Simulation summary

At the RPBE level, W diffusion along the Σ5(310)[001] symmetric tilt GB in bcc Mo (remark: the same calculation in r2SCAN missed its lab check) shows an energy of the segregated solute minus that at its most stable site in bulk Mo of 0.00 eV.
According to DFT (PBEsol), interphase-boundary diffusion of F along coincidence-matched Mo(110)/Ti-terminated TiN(111) (matched at 14:13 surface cells, rotated by 0.8°, TiN strained by 0.2% and -2.7%) (remark: the same calculation in r2SCAN missed its lab check; an idealized interface) has an energy of the segregated solute minus that at its most stable site in bulk Mo of -2.82 eV.